Computed values

orthorhombic Ga₂S₃ in #44 (-0.5% biaxial strain in the (001) plane) was studied in SCAN+rVV10, where its energy relative to the unstrained cell equals 0.268 meV/atom and its mean in-plane stress, positive in tension equals -0.469 GPa.
orthorhombic Cu₂NiAl in #25 was studied in HSE06, where its density of states within about 0.2 eV of the Fermi level equals 0.269 states/eV per atom and its mean Fermi velocity equals 8.772 10⁵ m/s.
tetragonal ordered KAl₀.₅Ga₀.₅Se₂ in #82 was studied in PBEsol, where its computed band gap equals 2.18 eV.
monoclinic CrTiZr₂Hf₂N₆ in #5 was studied in PET-OMat-S (machine-learned potential) (remark: not the ground state), where its bulk modulus equals 232 GPa.
CaO2 in Cmcm (-1.5% biaxial strain in the (001) plane) was studied in r2SCAN, where its energy relative to the unstrained cell equals 4.132 meV/atom and its mean in-plane stress, positive in tension equals -2.820 GPa.
Within PET-OMat-S (machine-learned potential), NbW3RuC5 in P3m1 is found to have a bulk modulus of 337 GPa.
tetragonal AgH₂N in #113 was studied in LDA, where its volume equals 8.4 Å³/atom.
monoclinic Li₃BrICl in #9 (-1.5% biaxial strain in the (100) plane) was studied in evGW@r2SCAN, where its computed band gap equals 7.56 eV.